DFT results

crystal, space group, theory, result, experimental value
trigonal Nb3SeI6Cl, "P3m1, no. 156", r²SCAN+rVV10, mean Nb Bader volume 15.3 Å^3; mean Se Bader volume 28.3 Å^3; mean I Bader volume 38.5 Å^3; mean Cl Bader volume 28.6 Å^3, -
orthorhombic MgZnSnO4, "Imma, no. 74", HSE06 hybrid DFT, "theoretical smallest direct band-gap energy E_g,dir 3.94 eV; theoretical band gap including spin-orbit coupling 3.94 eV; theoretical smallest same-k valence-to-conduction gap with SOC 3.94 eV", -
hexagonal Sc3RhGa5, "P-62m, no. 189", r2SCAN meta-GGA, density of states at the Fermi level 0.28 per eV per atom, -
trigonal BaEu2I6, "P-31m, no. 162", r²SCAN+rVV10, mean atomic volume 47.5 Å³/atom, -
monoclinic C5H4ClNO2, "P21/c, no. 14", HSE06 hybrid DFT, "theoretical smallest direct band-gap energy E_g,dir 3.62 eV; theoretical band gap including spin-orbit coupling 3.03 eV", -
monoclinic La5Pd5Pt2, "C2/m, no. 12", r2SCAN meta-GGA, optical reflectivity R at 450 nm 44 %; optical reflectivity R at 550 nm 44 %; optical reflectivity R at 633 nm 49 %; optical reflectivity R at 650 nm 50 %, -
KS2O3, Cc, r²SCAN shifted to the HSE06 gap, n(0) 1.71; high-frequency dielectric constant 2.92; index of refraction at 589 nm 1.74; Δn(λ → ∞) 0.053; birefringence at a wavelength of 589 nm 0.057; Abbe's number 34, "refractive index 1.5896 (at 589 nm, least principal value, 298 K)"
monoclinic IrSiTe, "P21/c, no. 14", r2SCAN meta-GGA, Te 5p electron count per atom (filled states) 4.0; centre of gravity of the occupied Te 5p states with respect to the top of the valence band -3.61 eV, -
monoclinic Ac2Fe2Si2C, "C2/m, no. 12", r2SCAN meta-GGA, mean Ac Bader volume 25.2 Å^3; mean Fe Bader volume 14.4 Å^3; mean Si Bader volume 23.6 Å^3; mean C Bader volume 14.2 Å^3, -
trigonal Ba2OBrF, "P3m1, no. 156", r²SCAN+rVV10, effective mass of electrons in the (001) plane 0.45 m₀; electron effective mass along c 0.49 m₀, -
orthorhombic CsUPuO6, "Imma, no. 74", r²SCAN+U, magnetic polarization J 0.20 T, -
rhombohedral Sc8Te4Se3S, "R-3m, no. 166", r2SCAN meta-GGA, unscreened plasma energy of the conduction electrons 1.67 eV; lowest of the three principal unscreened plasma energies 1.07 eV; lowest plasmon frequency 17.55 eV; quasi-static Q_LSPR (−ε_1/ε_2) at 633 nm 0.05; solar absorptance α_s (opaque) 54 %; visible light transmittance of a 10 nm film 52 %, -
Ca3Pt4Si4, Immm, r2SCAN meta-GGA, mean Ca Bader volume 13.3 Å^3; mean Pt Bader volume 28.8 Å^3; mean Si Bader volume 14.6 Å^3, -
Ni2AsTe, P-6m2, r2SCAN meta-GGA, imaginary part of the interband dielectric function at 0.5 eV 129; imaginary part of the interband dielectric function at 0.75 eV 60; imaginary part of the interband dielectric function at 1 eV 37; imaginary part of the interband dielectric function at 1.25 eV 28; imaginary part of the interband dielectric function at 1.5 eV 21; imaginary part of the interband dielectric function at 2 eV 14, -
Mg3(PO4)2, P-1, HSE06 hybrid DFT, theoretical energy band gap 7.06 eV, -
trigonal NaMgScCl6, "P-31c, no. 163", r²SCAN+rVV10, C11 58.9 GPa; C12 24.9 GPa; C13 15.9 GPa; C33 34.2 GPa; C44 12.5 GPa; C15 3.4 GPa, -
rhombohedral Ag3SeO3F3, "R3, no. 146", HSE06 hybrid DFT, theoretical energy band gap 1.02 eV, -
monoclinic Ag2Mn2AlS6, "C2/m, no. 12", HSE06 hybrid DFT, theoretical bandgap E_g for a single spin orientation 2.33 eV, -
V2O3F3, P1, r²SCAN+U, band gap pressure coefficient 6.4 meV/GPa; theoretical hydrostatic deformation potential of the gap (dE_g/dlnV) -0.17 eV; theoretical direct-gap volume deformation potential a_V -0.17 eV; fractional change in magnetic moment per fractional change in volume 0.17; modulus of hydrostatic compression 26.0 GPa, -
orthorhombic Y2CoC, "Immm, no. 71", r²SCAN+rVV10, bulk modulus 71 GPa, -
MnSnF4, I41md, r²SCAN+U, average spin moment per Mn atom including induced moments 5 μ_B, -
Ba4HfO6, R-3c, r2SCAN meta-GGA, average Bader charge of Ba 1.52 e; average Bader charge of Hf 2.58 e; average Bader charge of O -1.44 e, -
Ti6InGe, Amm2, r2SCAN meta-GGA, density of states at the Fermi level 0.83 per eV per atom, -
hexagonal CePrH2Cl4, "P-6m2, no. 187", r²SCAN+rVV10, mean atomic volume 21.9 Å³/atom, -